Simulation summary

Q: What does PW6B95-D3(BJ)//ωB97X-D3(BJ) give for the product adduct of the vapor-phase abstraction step TaCl₅ + GeH₃ → TaCl₄ + GeH₃Cl (S = 1/2) (remark: not checked against measurements; strong spin-orbit coupling is left out)?
A: The enthalpy relative to the separated reactants at 298 K is -84.8 kJ/mol.

Task: estimate the PW6B95-D3(BJ)//ωB97X-D3(BJ) result for the reactant complex of the gas-phase silylation MoO2(acac)2 + SiHCl3 → MoO2(SiCl3)(acac) + Hacac (singlet; Hacac: acetylacetone (enol), acac: acetylacetonate) (remark: not checked against measurements).
Answer: enthalpy relative to the separated reactants at 298 K -28.9 kJ/mol

Task: estimate the PW6B95-D3(BJ)//ωB97X-D3(BJ) (ωB97X-V for some structures) result for the product complex formed when Co(CH₂CHCH₂)(CO)₃ is protonolyzed by CH₃CH(CH₃)OH in the gas phase to Co(CH₃CH(CH₃)O)(CO)₃ and CH₃CHCH₂ (2S+1 = 1) (remark: not checked against measurements).
Answer: enthalpy relative to the separated reactants at 298 K 23.5 kJ/mol

Q: What does ωB97M-V//ωB97X-D3(BJ) give for the product complex of the gas-phase protolysis ScCp2Cl + HBr → ScCp2Br + HCl (2S+1 = 1) (remark: not checked against measurements)?
A: The enthalpy relative to the separated reactants at 298 K is -44.9 kJ/mol.

Q: What does ωB97M-V//ωB97X-D3(BJ) give for the reactant complex (RC) of the gas-phase abstraction reaction Zr(N(CH₃)₂)4 + OH → Zr(CH₃NCH₂)(N(CH₃)₂)3 + H₂O (S = 1/2) (remark: not checked against measurements)?
A: The enthalpy relative to the separated reactants at 298 K is -234.9 kJ/mol.

Task: estimate the ωB97M-V//ωB97X-D3(BJ) result for the encounter complex for gas-phase conversion of WH₂(O)F₂ and BH₃ into WH₃(O)F and BH₂F by ligand exchange (2S+1 = 1) (remark: not checked against measurements).
Answer: enthalpy relative to the separated reactants at 298 K -80.7 kJ/mol

Task: estimate the ωB97M-V//ωB97X-D3(BJ) result for the product complex of the gas-phase protolysis Nb((CH3)3CN)(N(CH3)2)3 + H2O2 → Nb((CH3)3CN)(N(CH3)2)2(OOH) + HN(CH3)2 (2S+1 = 1) (remark: not checked against measurements).
Answer: enthalpy relative to the separated reactants at 298 K -127.2 kJ/mol

Q: What does PBE0-D3(BJ)//ωB97X-D3(BJ) give for the encounter complex for gas-phase conversion of SiH₂(OCH₃)₂ and BH₃ into SiH₃OCH₃ and BH₂OCH₃ by ligand exchange (2S+1 = 1) (remark: not checked against measurements)?
A: The enthalpy relative to the separated reactants at 298 K is -79.6 kJ/mol.